DFT results

| Formula | Space group | Functional | D<sub>calc</sub> [g cm⁻³] | Atomisation energy per atom [eV per atom] |
|---|---|---|---|---|
| Na3SbS4 | I-43m | GGA-PBE | 2.78 | 3.04 |